ordered NiSi0.25Ge0.75 [#8] by PBE -> density of states within about 0.2 eV of the Fermi level 0.360 states/eV per atom
Sc2YN3 [#71] by PET-OMat-S (machine-learned potential) -> shear modulus (Hill average) 133.8 GPa, Young's modulus (Hill average) 319.7 GPa